Computed values

DFT (r2SCAN) predicts that Ru3IrO8 [Immm] has an enthalpy of formation of -1.14 eV atom⁻¹.
In the lab, La2Al2O6 (R-3c) shows a formation enthalpy of -3588 kJ/mol (298 K). DFT (r2SCAN) predicts that LaAlO3 (lanthanum aluminate) [P63/mmc, no. 194] has an enthalpy of formation of -3.32 eV atom⁻¹.
r2SCAN+rVV10 gives GaSiAsO5 [P21/c] an enthalpy of formation of -2.07 eV atom⁻¹.
r2SCAN+rVV10 gives Ge2Se5 [C2/c] (no spin) an enthalpy of formation of -0.20 eV atom⁻¹.
DFT (r2SCAN) gives O3 Ru1 Tl1 [P-31c, no. 163] an enthalpy of formation of -1.05 eV atom⁻¹.
DFT (r2SCAN) predicts that Cr1 Sn8 Ti3 [C2, no. 5] has an enthalpy of formation of -0.12 eV atom⁻¹.
As measured, CoSe2 (phase not stated) has a formation enthalpy of -118.4 kJ/mol, or -0.409 eV/atom (298.15 K, direct synthesis calorimetry). DFT (r2SCAN) predicts that CoSe2 (cobalt diselenide) [Pnma, no. 62] has an enthalpy of formation of -0.31 eV atom⁻¹.
DFT (r2SCAN) gives MnPd2Al2 [I4mm] an enthalpy of formation of -0.68 eV atom⁻¹.
DFT (r2SCAN) gives Li1 O3 Ru1 [R3c, no. 161] an enthalpy of formation of -1.42 eV atom⁻¹.
DFT (r2SCAN) gives Co1 Mn1 [Pm-3m, no. 221] an enthalpy of formation of -0.12 eV atom⁻¹.
DFT (r2SCAN) predicts that Al2 Fe4 Mo1 Ta1 [P4/mmm, no. 123] has an enthalpy of formation of -0.19 eV atom⁻¹.
r2SCAN+rVV10 predicts that Ga2 La1 P3 [Amm2, no. 38] has an enthalpy of formation of -0.89 eV atom⁻¹.
DFT (r2SCAN) gives Mn1 Si2 Ti1 [Pbam, no. 55] (treated as non-magnetic) an enthalpy of formation of -0.53 eV atom⁻¹.
DFT (PBEsol) gives Ni3Pd5Te [C2/m] an enthalpy of formation of -0.08 eV atom⁻¹.
DFT (r2SCAN) gives FeCoGe2 [P-31m] an enthalpy of formation of -0.03 eV atom⁻¹.
r2SCAN+rVV10 gives F7 Nb1 Sc1 [P42/mnm, no. 136] an enthalpy of formation of -3.67 eV atom⁻¹.
DFT (r2SCAN) gives SrRu4O12 [Im-3] an enthalpy of formation of -1.15 eV atom⁻¹.
DFT (r2SCAN) gives Cu1 O5 Sb2 Sr1 [R-3, no. 148] an enthalpy of formation of -1.75 eV atom⁻¹.
r2SCAN+rVV10 predicts that As4 La3 Sc1 [P-3m1, no. 164] has an enthalpy of formation of -1.72 eV atom⁻¹.
r2SCAN+rVV10 predicts that MgAu2S2 [P-1] has an enthalpy of formation of -0.67 eV atom⁻¹.
r2SCAN+U predicts that Rb3Li4TlCo6W4O22 [P1] has an enthalpy of formation of -1.90 eV atom⁻¹.
r2SCAN+rVV10 predicts that Mn3 P4 Ru1 Ti1 [P21/m, no. 11] has an enthalpy of formation of -0.66 eV atom⁻¹.
DFT (r2SCAN) predicts that La2MoO6 [Ccce] has an enthalpy of formation of -3.18 eV atom⁻¹.
Experimentally, Ni2O3 (phase not stated) has a formation enthalpy of -489.5 kJ/mol. DFT (r2SCAN) predicts that Ni2O3 [R-3c] has an enthalpy of formation of -1.07 eV atom⁻¹.